When the band of the Si-H stretch of SiH bonded to three Si (one mode per cell) at the reacting site after the step N-H* + Hf(NEtMe)4 → N-Hf(NEtMe)3* + HNEtMe on dimerized Si(100)-(2×1) slab with one Si–NH<sub>2</sub> and one Si–H bond per dimer (all Si–NH<sub>2</sub> on the same side of the row) (1.2 nm² supercell) is calculated with PBEsol (remark: not checked against measurements; the product may have lower forms), the infrared intensity per cell for polarization perpendicular to the surface is 5.1 km/mol. We ran r²SCAN+rVV10 on an N atom (in a molecule with no bond to the surface; bonded to H, C and N; donating an H bond to O) of intact adsorbed 1,2,4-triazole on hydroxylated α-Al2O3(0001), with 15.3 bridging OH per nm² (coverage 0.73 per nm²) and found that its bond distance R(N–H) is 1.05 Å, its bond distance R(N–C) is 1.34 Å, its N–N bond length is 1.35 Å, its H···acceptor distance of the hydrogen bond donated to O is 1.62 Å and its perpendicular height above the outermost heavy atom of the adsorbate-free substrate is 2.5 Å. When the decomposition of adsorbed SiI<sub>3</sub> to adsorbed SiI<sub>2</sub> and adsorbed I on the silicon-terminated (10-11) face of hexagonal MoSi<sub>2</sub> is calculated with harmonic transition-state theory on r²SCAN+rVV10//rev-vdW-DF2 (remark: the same calculation in rev-vdW-DF2 missed its lab check on barriers; the surface itself rearranges; an adsorbate has partly split; further bonds break past the saddle), the lg(k<sub>fwd</sub>/s⁻¹) at 200 °C is 11.8, the lg(k<sub>fwd</sub>/s⁻¹) at 300 °C is 12.0 and the lg(k<sub>fwd</sub>/s⁻¹) at 400 °C is 12.1. When Pt on Ge's site in rutile GeO2 (space group P42/mnm) (net spin 1 μB at charge +1 and 0 μB at charge 0) is calculated with HSE06 (remark: such energies were too low in their lab check), the E<sub>em</sub>^vert (e⁻ capture, initial q = +1) is 2.56 eV and the Franck-Condon photoionization energy for hole release from charge +1 is 1.21 eV. We ran rev-vdW-DF2 on Al(C<sub>2</sub>H<sub>5</sub>)<sub>2</sub>* + CuI* -> Al(C<sub>2</sub>H<sub>5</sub>)<sub>2</sub>I* + Cu* on Al/Cu-terminated θ CuAl<sub>2</sub> (101) (remark: this method puts whole depositions too far uphill; a bond is so stretched that an adsorbate may be little more than its pieces) and found that its reaction energy with each species adsorbed separately is -0.19 eV. We ran HSE06 on Pb incorporated on the Mg sublattice in MgO (magnesium monoxide) (spin magnetic moments of 0 and 1 μB in charge states +2 and +1, respectively) (remark: such values missed their lab check) and found that its spectral width of the emission at T = 0 K (e⁻ capture, initial q = +2) is 0.84 eV and its full width at half maximum of the emission band at 0 K for hole capture at charge +1 is 0.76 eV. When the band of the skeletal bend at CH bonded to two C and O (mixed with the rock of CH3 bonded to C; skeletal bend at Hf bonded to two Cl and three O; 2 modes per cell) at the reacting site after the step O-HfCl3* + iPrOH → O-HfCl2(OiPr)* + HCl (earlier: HfCl4 binds at O-H and loses Cl as HCl) on α-cristobalite SiO2(101) with 4.9 single silanols per nm² (1.6 nm² cell) is calculated with r²SCAN+rVV10 (remark: such values missed their lab check in r2SCAN+rVV10; the product may have lower forms), the intensity-weighted band center in the harmonic approximation is 458 cm⁻¹ and the harmonic frequency ω of the deuterated analog (D for H) is 414 cm⁻¹. When an ordered monolayer of the phosphonic acid C10H6F17O3P (R-PO(OH)2 → RPO3H* + ½ H2, R = 1H,1H,2H,2H-perfluorodecyl) on bare Ni(111) (3.21 molecules per nm², 1 per cell) is calculated with optB88-vdW on rev-vdW-DF2 geometries (remark: not checked against measurements; noisy by about 0.05 eV), the work function of the bare surface is 5.38 eV.